formula	method	remark	activation enthalpy at 298 K relative to the separated reactants on the singlet surface [kJ mol⁻¹]
oxidative addition Co(CO)2(NO)(g) + NH3(g) → CoH(NH2)(CO)2(NO)(g)	PW6B95-D3(BJ)//ωB97X-D3(BJ)	the same calculation in ωB97M-V missed its lab check on activation energies; spin-contaminated	145.9